DFT results

crystal, symmetry, method, remark, energy of mixing from ZrRuIr2 and ZrRuRh2 in the P4/mmm structure [meV/atom]
ZrRuIrRh, Pmmm, mBEEF, doubtful: it includes the strain energy of another functional's geometry, -3.628